Computed values

Calculations on BaSrZnGe [F-43m] with r2SCAN meta-GGA yield an average QTAIM atomic volume of Ba of 28.5 Å3, an average QTAIM atomic volume of Sr of 21.7 Å3, an average QTAIM atomic volume of Zn of 31.3 Å3 and an average QTAIM atomic volume of Ge of 42.0 Å3.